Relaxed structures from a DFT study of Sn on Ga's site at the perfect basal screw dislocation in GaN (P63mc)

They can include metastable forms and reference structures, such as a clean host or a free molecule. Learned potentials proposed many of the starting structures, and made any amorphous part.

The defect in the perfect supercell (Ga287N288Sn, charge +1), relaxed in r2SCAN:
576
Lattice="16.5425 -15.5511 0 16.5425 15.5511 0 0 0 12.7345" pbc="T T T"
N 18.381 -13.517 0
Ga 14.698 -12.956 0
N 14.707 -11.009 0
N 20.223 -10.993 0
Ga 12.864 -10.369 0
Ga 18.381 -10.358 0
N 12.868 -8.418 0
N 18.381 -8.414 0
N 23.893 -8.418 0
Ga 9.194 -7.782 0
Ga 14.703 -7.773 0
Ga 20.22 -7.773 0
N 9.194 -5.828 0
N 14.706 -5.823 0
N 20.218 -5.824 0
N 25.731 -5.827 0
Ga 7.358 -5.194 0
Ga 12.868 -5.186 0
Ga 18.381 -5.183 0
Ga 23.893 -5.186 0
N 7.356 -3.238 0
N 12.868 -3.234 0
N 18.381 -3.232 0
N 23.893 -3.234 0
N 29.405 -3.237 0
Ga 3.709 -2.654 0
Ga 9.198 -2.599 0
Ga 14.707 -2.594 0
Ga 20.218 -2.593 0
Ga 25.729 -2.597 0
N 3.772 -0.678 0
N 9.197 -0.645 0
N 14.706 -0.642 0
N 20.219 -0.641 0
N 25.731 -0.644 0
N 31.247 -0.645 0
Sn 1.839 -0.019 0
Ga 7.369 -0.005 0
Ga 12.87 -0.004 0
Ga 18.381 -0.002 0
Ga 23.892 -0.004 0
Ga 29.395 -0.006 0
N 7.352 1.947 0
N 12.866 1.949 0
N 23.895 1.949 0
N 29.411 1.946 0
N 18.381 1.951 0
Ga 3.718 2.628 0
Ga 9.195 2.588 0
Ga 14.705 2.588 0
Ga 20.219 2.588 0
Ga 25.732 2.587 0
N 9.189 4.54 0
N 14.704 4.542 0
N 20.219 4.543 0
N 25.735 4.54 0
Ga 7.354 5.183 0
Ga 12.865 5.177 0
Ga 18.381 5.179 0
Ga 23.896 5.177 0
N 12.864 7.131 0
N 18.381 7.136 0
N 23.898 7.131 0
Ga 9.189 7.771 0
Ga 14.701 7.764 0
Ga 20.22 7.768 0
N 14.699 9.72 0
N 20.22 9.731 0
Ga 12.86 10.358 0
Ga 18.381 10.355 0
N 18.381 12.34 0
Ga 14.695 12.945 0
N 15.624 -13.603 1.592
Ga 17.441 -12.923 1.626
N 11.95 -11.011 1.592
N 17.46 -10.993 1.596
Ga 15.616 -10.358 1.593
Ga 21.143 -10.358 1.597
N 10.112 -8.42 1.592
N 15.623 -8.413 1.592
N 21.137 -8.413 1.593
Ga 11.949 -7.779 1.592
Ga 17.462 -7.772 1.593
Ga 22.977 -7.775 1.592
N 6.439 -5.83 1.592
N 11.95 -5.827 1.592
N 17.462 -5.823 1.592
N 22.975 -5.825 1.592
Ga 10.113 -5.19 1.592
Ga 15.624 -5.184 1.592
Ga 21.137 -5.184 1.592
Ga 26.648 -5.19 1.592
N 4.605 -3.244 1.601
N 10.112 -3.236 1.592
N 15.624 -3.233 1.592
N 21.137 -3.233 1.592
N 26.649 -3.236 1.592
Ga 6.448 -2.606 1.595
Ga 11.952 -2.596 1.592
Ga 17.462 -2.593 1.592
Ga 22.974 -2.595 1.592
Ga 28.483 -2.6 1.593
N 6.455 -0.649 1.597
N 11.951 -0.643 1.592
N 17.462 -0.641 1.592
N 22.975 -0.642 1.592
N 28.488 -0.645 1.592
Ga 4.645 0 1.626
Ga 10.116 -0.005 1.593
Ga 15.625 -0.003 1.592
Ga 21.137 -0.003 1.592
Ga 26.646 -0.005 1.592
Ga 32.111 0.001 1.615
N 4.596 1.947 1.592
N 10.109 1.948 1.592
N 26.652 1.948 1.592
N 15.624 1.95 1.592
N 21.138 1.951 1.592
Ga 6.445 2.592 1.594
Ga 11.949 2.587 1.592
Ga 17.462 2.588 1.592
Ga 22.975 2.587 1.592
Ga 28.486 2.588 1.592
N 6.432 4.541 1.592
N 11.946 4.54 1.592
N 17.462 4.543 1.591
N 22.977 4.541 1.592
Ga 10.109 5.179 1.592
Ga 15.623 5.178 1.592
Ga 21.139 5.178 1.591
Ga 26.652 5.179 1.592
N 10.107 7.131 1.592
N 15.623 7.134 1.592
N 21.139 7.134 1.591
Ga 11.945 7.768 1.592
Ga 17.461 7.768 1.592
Ga 22.98 7.766 1.592
N 11.944 9.723 1.592
N 17.461 9.73 1.592
Ga 15.613 10.348 1.594
Ga 21.146 10.347 1.598
N 15.611 12.306 1.594
Ga 17.445 12.897 1.618
N 0.871 -0.678 1.673
N 18.381 -13.603 3.184
Ga 14.695 -12.958 3.191
N 14.705 -11.01 3.184
N 20.218 -11.009 3.183
Ga 12.864 -10.369 3.184
Ga 18.384 -10.357 3.19
N 12.868 -8.419 3.184
N 18.381 -8.413 3.185
N 23.893 -8.419 3.184
Ga 9.193 -7.782 3.184
Ga 14.704 -7.775 3.185
Ga 20.22 -7.772 3.185
N 9.194 -5.828 3.184
N 14.706 -5.825 3.184
N 20.219 -5.823 3.184
N 25.731 -5.828 3.184
Ga 7.358 -5.194 3.186
Ga 12.868 -5.187 3.184
Ga 18.381 -5.183 3.184
Ga 23.893 -5.187 3.184
N 7.358 -3.239 3.186
N 12.868 -3.234 3.184
N 18.381 -3.232 3.184
N 23.893 -3.235 3.184
N 29.402 -3.239 3.185
Ga 3.681 -2.606 3.188
Ga 9.198 -2.6 3.185
Ga 14.707 -2.594 3.184
Ga 20.218 -2.594 3.184
Ga 25.729 -2.597 3.184
N 3.676 -0.645 3.181
N 9.199 -0.646 3.186
N 14.706 -0.642 3.184
N 20.219 -0.641 3.183
N 25.731 -0.644 3.184
N 31.23 -0.65 3.197
Ga 1.845 0 3.237
Ga 7.37 -0.006 3.192
Ga 12.87 -0.004 3.184
Ga 18.381 -0.003 3.183
Ga 23.892 -0.004 3.183
Ga 29.39 -0.006 3.191
N 7.353 1.947 3.185
N 12.866 1.949 3.184
N 23.895 1.949 3.183
N 29.407 1.947 3.184
N 18.381 1.951 3.183
Ga 3.68 2.595 3.188
Ga 9.195 2.588 3.185
Ga 14.705 2.587 3.184
Ga 20.219 2.588 3.183
Ga 25.732 2.587 3.184
N 9.189 4.54 3.184
N 14.704 4.541 3.183
N 20.219 4.543 3.183
N 25.735 4.54 3.183
Ga 7.354 5.181 3.185
Ga 12.865 5.177 3.184
Ga 18.381 5.178 3.184
Ga 23.896 5.177 3.184
N 12.864 7.131 3.184
N 18.381 7.134 3.183
N 23.897 7.131 3.184
Ga 9.189 7.771 3.184
Ga 14.701 7.765 3.185
Ga 20.221 7.764 3.185
N 14.7 9.721 3.186
N 20.221 9.72 3.186
Ga 18.384 10.347 3.191
Ga 12.86 10.357 3.185
N 18.385 12.306 3.194
Ga 14.692 12.945 3.191
N 15.624 -13.604 4.775
Ga 17.458 -12.957 4.783
N 11.949 -11.011 4.776
N 17.462 -11.01 4.775
Ga 15.622 -10.367 4.776
Ga 21.14 -10.368 4.777
N 10.112 -8.42 4.776
N 15.625 -8.418 4.775
N 21.137 -8.418 4.776
Ga 11.949 -7.779 4.776
Ga 17.461 -7.773 4.777
Ga 22.975 -7.778 4.776
N 6.436 -5.828 4.776
N 11.95 -5.827 4.776
N 17.462 -5.824 4.776
N 22.974 -5.827 4.775
Ga 10.113 -5.19 4.776
Ga 15.624 -5.184 4.776
Ga 21.137 -5.185 4.776
Ga 26.648 -5.19 4.776
N 4.598 -3.237 4.776
N 10.113 -3.237 4.776
N 15.625 -3.233 4.775
N 21.137 -3.233 4.775
N 26.648 -3.237 4.776
Ga 6.439 -2.601 4.777
Ga 11.952 -2.597 4.776
Ga 17.462 -2.593 4.775
Ga 22.974 -2.595 4.775
Ga 28.482 -2.6 4.777
N 0.911 -0.651 4.789
N 6.436 -0.646 4.775
N 11.951 -0.644 4.776
N 17.463 -0.641 4.775
N 22.974 -0.642 4.775
N 28.482 -0.646 4.779
Ga 4.604 -0.006 4.782
Ga 10.117 -0.005 4.777
Ga 15.625 -0.003 4.775
Ga 21.136 -0.003 4.775
Ga 26.643 -0.005 4.777
Ga 32.157 -0.005 4.782
N 4.595 1.946 4.774
N 10.11 1.948 4.776
N 26.651 1.948 4.776
N 15.624 1.95 4.775
N 21.138 1.95 4.775
Ga 6.436 2.589 4.777
Ga 11.949 2.587 4.776
Ga 17.462 2.587 4.775
Ga 22.975 2.587 4.775
Ga 28.485 2.588 4.777
N 6.432 4.539 4.775
N 11.946 4.54 4.776
N 17.462 4.542 4.775
N 22.977 4.54 4.775
Ga 10.109 5.178 4.776
Ga 15.623 5.176 4.776
Ga 21.139 5.176 4.776
Ga 26.652 5.179 4.776
N 10.107 7.131 4.776
N 15.622 7.131 4.776
N 21.14 7.131 4.776
Ga 11.945 7.768 4.776
Ga 17.46 7.764 4.777
Ga 22.978 7.767 4.776
N 11.944 9.722 4.776
N 17.459 9.72 4.777
Ga 15.62 10.355 4.777
Ga 21.142 10.357 4.778
N 15.622 12.312 4.776
Ga 17.457 12.943 4.783
N 18.382 -13.605 6.367
Ga 14.7 -12.962 6.367
N 14.706 -11.011 6.367
N 20.218 -11.011 6.367
Ga 12.866 -10.37 6.367
Ga 18.382 -10.366 6.367
N 12.869 -8.419 6.367
N 18.381 -8.417 6.367
N 23.893 -8.42 6.367
Ga 9.193 -7.782 6.367
Ga 14.705 -7.777 6.367
Ga 20.219 -7.776 6.367
N 9.193 -5.828 6.367
N 14.707 -5.826 6.367
N 20.218 -5.825 6.367
N 25.73 -5.828 6.367
Ga 7.357 -5.192 6.367
Ga 12.869 -5.187 6.367
Ga 18.381 -5.184 6.367
Ga 23.892 -5.188 6.367
N 7.356 -3.237 6.367
N 12.869 -3.235 6.367
N 18.381 -3.233 6.367
N 23.892 -3.235 6.367
N 29.406 -3.238 6.367
Ga 3.679 -2.602 6.367
Ga 9.196 -2.599 6.367
Ga 14.707 -2.594 6.367
Ga 20.218 -2.593 6.367
Ga 25.728 -2.598 6.367
N 3.675 -0.646 6.367
N 9.193 -0.645 6.367
N 14.707 -0.642 6.367
N 20.219 -0.641 6.367
N 25.728 -0.644 6.367
N 31.24 -0.647 6.367
Ga 1.839 -0.006 6.367
Ga 7.359 -0.006 6.367
Ga 12.871 -0.004 6.367
Ga 18.381 -0.003 6.367
Ga 23.89 -0.004 6.367
Ga 29.4 -0.006 6.367
N 7.352 1.946 6.367
N 12.867 1.949 6.367
N 23.894 1.949 6.367
N 29.408 1.947 6.367
N 18.381 1.95 6.367
Ga 3.678 2.59 6.367
Ga 9.193 2.587 6.367
Ga 14.705 2.587 6.367
Ga 20.219 2.587 6.367
Ga 25.73 2.587 6.367
N 9.189 4.539 6.367
N 14.704 4.54 6.367
N 20.219 4.541 6.367
N 25.734 4.54 6.367
Ga 7.353 5.18 6.367
Ga 12.866 5.177 6.367
Ga 18.381 5.176 6.367
Ga 23.896 5.178 6.367
N 12.864 7.131 6.367
N 18.382 7.131 6.367
N 23.897 7.132 6.367
Ga 9.188 7.77 6.367
Ga 14.702 7.767 6.367
Ga 20.22 7.766 6.367
N 14.702 9.722 6.367
N 20.22 9.722 6.367
Ga 12.862 10.358 6.367
Ga 18.382 10.354 6.367
N 18.383 12.31 6.367
Ga 14.697 12.949 6.367
N 0.911 -0.651 7.946
N 15.624 -13.604 7.959
Ga 17.458 -12.957 7.952
N 11.949 -11.011 7.959
N 17.462 -11.01 7.959
Ga 15.622 -10.367 7.958
Ga 21.14 -10.368 7.957
N 10.112 -8.42 7.959
N 15.625 -8.418 7.959
N 21.136 -8.418 7.959
Ga 11.949 -7.779 7.958
Ga 17.461 -7.774 7.958
Ga 22.975 -7.778 7.959
N 6.436 -5.828 7.958
N 11.95 -5.827 7.959
N 17.462 -5.824 7.959
N 22.974 -5.827 7.959
Ga 10.113 -5.19 7.958
Ga 15.624 -5.184 7.959
Ga 21.137 -5.185 7.959
Ga 26.648 -5.19 7.959
N 4.598 -3.237 7.958
N 10.113 -3.237 7.958
N 15.625 -3.233 7.959
N 21.137 -3.233 7.959
N 26.648 -3.237 7.959
Ga 6.439 -2.601 7.958
Ga 11.952 -2.597 7.958
Ga 17.462 -2.593 7.959
Ga 22.974 -2.595 7.959
Ga 28.482 -2.6 7.957
N 6.436 -0.646 7.959
N 11.951 -0.644 7.958
N 17.463 -0.641 7.959
N 22.974 -0.642 7.96
N 28.482 -0.646 7.956
Ga 4.604 -0.006 7.953
Ga 10.117 -0.005 7.957
Ga 15.625 -0.003 7.959
Ga 21.136 -0.003 7.959
Ga 26.643 -0.005 7.958
Ga 32.157 -0.005 7.952
N 4.595 1.946 7.96
N 10.11 1.948 7.958
N 26.651 1.948 7.959
N 15.624 1.95 7.959
N 21.138 1.95 7.959
Ga 6.436 2.589 7.958
Ga 11.949 2.587 7.959
Ga 17.462 2.587 7.959
Ga 22.975 2.587 7.959
Ga 28.485 2.588 7.958
N 6.432 4.539 7.959
N 11.946 4.54 7.959
N 17.462 4.542 7.959
N 22.977 4.54 7.959
Ga 10.109 5.179 7.959
Ga 15.623 5.176 7.959
Ga 21.139 5.176 7.959
Ga 26.652 5.179 7.959
N 10.107 7.131 7.959
N 15.622 7.131 7.959
N 21.14 7.131 7.958
Ga 11.945 7.768 7.959
Ga 17.46 7.764 7.958
Ga 22.978 7.767 7.959
N 11.944 9.722 7.958
N 17.459 9.72 7.957
Ga 15.62 10.355 7.958
Ga 21.142 10.357 7.957
N 15.622 12.312 7.958
Ga 17.457 12.943 7.951
Ga 14.695 -12.958 9.544
Ga 18.384 -10.357 9.544
N 18.381 -8.413 9.55
Ga 14.704 -7.775 9.549
Ga 20.22 -7.772 9.549
Ga 7.358 -5.194 9.549
N 7.358 -3.238 9.548
N 29.403 -3.239 9.55
Ga 3.681 -2.606 9.546
Ga 9.198 -2.599 9.549
N 9.199 -0.646 9.549
N 31.23 -0.65 9.537
Ga 1.845 0 9.498
Ga 7.37 -0.006 9.542
Ga 29.39 -0.006 9.544
N 7.353 1.947 9.55
Ga 3.68 2.595 9.547
Ga 9.195 2.588 9.55
Ga 7.354 5.181 9.549
Ga 14.701 7.765 9.549
Ga 20.221 7.764 9.549
N 14.7 9.721 9.549
N 20.221 9.72 9.548
Ga 18.384 10.347 9.543
Ga 12.86 10.357 9.55
N 18.385 12.306 9.541
Ga 14.692 12.945 9.544
N 18.381 -13.603 9.551
N 14.705 -11.01 9.551
N 20.218 -11.009 9.552
Ga 12.864 -10.369 9.55
N 12.868 -8.419 9.551
N 23.893 -8.419 9.551
Ga 9.193 -7.782 9.55
N 9.194 -5.828 9.55
N 14.706 -5.825 9.55
N 20.219 -5.823 9.551
N 25.731 -5.828 9.551
Ga 12.868 -5.187 9.55
Ga 18.381 -5.183 9.55
Ga 23.893 -5.187 9.55
N 12.868 -3.234 9.551
N 18.381 -3.232 9.551
N 23.893 -3.235 9.551
Ga 14.707 -2.594 9.551
Ga 20.218 -2.594 9.551
Ga 25.729 -2.597 9.551
N 3.676 -0.646 9.553
N 14.706 -0.642 9.551
N 20.219 -0.641 9.551
N 25.731 -0.644 9.551
Ga 12.87 -0.004 9.55
Ga 18.381 -0.003 9.551
Ga 23.892 -0.004 9.551
N 12.866 1.949 9.551
N 23.895 1.949 9.551
N 29.407 1.947 9.55
N 18.381 1.951 9.551
Ga 14.705 2.587 9.551
Ga 20.219 2.588 9.551
Ga 25.731 2.587 9.551
N 9.189 4.54 9.551
N 14.704 4.541 9.551
N 20.219 4.543 9.551
N 25.735 4.54 9.551
Ga 12.865 5.177 9.551
Ga 18.381 5.178 9.551
Ga 23.896 5.177 9.55
N 12.864 7.131 9.551
N 18.381 7.134 9.551
N 23.897 7.131 9.55
Ga 9.189 7.771 9.551
N 15.624 -13.604 11.142
Ga 17.441 -12.924 11.109
N 11.95 -11.012 11.143
N 17.46 -10.993 11.139
Ga 15.616 -10.358 11.141
Ga 21.143 -10.358 11.137
N 10.112 -8.42 11.143
N 15.623 -8.413 11.143
N 21.137 -8.413 11.142
Ga 11.949 -7.779 11.142
Ga 17.462 -7.772 11.142
Ga 22.977 -7.775 11.142
N 6.439 -5.83 11.142
N 11.95 -5.827 11.143
N 17.462 -5.823 11.143
N 22.975 -5.825 11.143
Ga 10.113 -5.19 11.142
Ga 15.624 -5.184 11.142
Ga 21.137 -5.184 11.143
Ga 26.648 -5.19 11.143
N 4.605 -3.245 11.134
N 10.112 -3.236 11.142
N 15.624 -3.233 11.143
N 21.137 -3.233 11.143
N 26.649 -3.236 11.143
Ga 6.449 -2.606 11.139
Ga 11.952 -2.596 11.142
Ga 17.462 -2.593 11.143
Ga 22.974 -2.595 11.143
Ga 28.483 -2.6 11.142
N 0.871 -0.678 11.062
N 6.455 -0.649 11.137
N 11.951 -0.643 11.142
N 17.462 -0.641 11.143
N 22.975 -0.642 11.143
N 28.488 -0.645 11.142
Ga 4.645 0 11.109
Ga 10.116 -0.005 11.142
Ga 15.625 -0.003 11.143
Ga 21.137 -0.003 11.143
Ga 26.646 -0.005 11.143
Ga 32.11 0.001 11.12
N 4.596 1.947 11.143
N 10.109 1.948 11.142
N 26.652 1.948 11.143
N 15.624 1.95 11.143
N 21.138 1.951 11.143
Ga 6.445 2.593 11.14
Ga 11.949 2.587 11.143
Ga 17.462 2.588 11.143
Ga 22.975 2.587 11.143
Ga 28.486 2.588 11.142
N 6.432 4.541 11.143
N 11.946 4.54 11.143
N 17.462 4.543 11.143
N 22.977 4.541 11.143
Ga 10.109 5.179 11.143
Ga 15.623 5.178 11.143
Ga 21.139 5.178 11.143
Ga 26.652 5.179 11.143
N 10.107 7.131 11.143
N 15.623 7.134 11.142
N 21.139 7.134 11.143
Ga 11.945 7.768 11.143
Ga 17.461 7.768 11.143
Ga 22.98 7.766 11.142
N 11.944 9.723 11.143
N 17.461 9.73 11.143
Ga 15.613 10.347 11.141
Ga 21.146 10.347 11.136
N 15.611 12.306 11.14
Ga 17.445 12.896 11.117
